compound	space group	case	functional	remark	formation energy [eV per atom]
Hf$_2$ZrSiC$_4$	P3m1, no. 156	P3m1 ordered phase, 10% dissimilar pairs	PBEsol	-	-0.16
Hf$_2$WPt	P4/mmm, no. 123	-	BEEF-vdW	-	-0.53
Cs2NbO3F	I4mm	-	HSE06	-	-2.60
YAg$_3$Sb$_2$	P-3m1, no. 164	-	SevenNet-0 (machine-learned potential)	-	-0.35
Mn$_2$CrGa$_3$	P4/mmm, no. 123	-	r2SCAN	not the ground state	-0.14
Cr4WC4N	R-3m	-	PBEsol	-	0.01
HfPo	P6$_3$/mmc, no. 194	-	PBEsol	-	-0.20
Tl$_2$CdGeO$_4$	I-4, no. 82	-	LDA	doubtful: it includes the strain energy of another functional's geometry	-1.31
W$_5$Mo$_7$	P2/m, no. 10	-	PET-OMat-S (machine-learned potential)	-	-0.01
IrNi$_4$CuAl$_4$	Cm, no. 8	-	WC	doubtful: it includes the strain energy of another functional's geometry	-0.58
YCu$_2$As$_2$	P-3m1, no. 164	-	HSE06	doubtful: it includes the strain energy of another functional's geometry	-0.72
Mn$_4$VPtC$_2$	Immm, no. 71	-	MACE-MPA-0 (machine-learned potential)	doubtful: it relaxed to a cell whose proportions differ from the given one's by over 8%	-0.22
Ag$_2$ZnSiO$_4$	I-4, no. 82	-	LDA	doubtful: it includes the strain energy of another functional's geometry	-1.62
Pd$_6$SiC$_2$	P-6, no. 174	-	PBEsol	-	0.18
LuHBrI	P3m1, no. 156	-	LDA	doubtful: it includes the strain energy of another functional's geometry	-1.61
Si4CSn3	R3m	-	PBEsol	-	0.57